Calculated properties

[r²SCAN+rVV10] Mo2IrNiCu2Al2 in #115: DOS near EF (about ±0.2 eV) = 0.868 states/eV per atom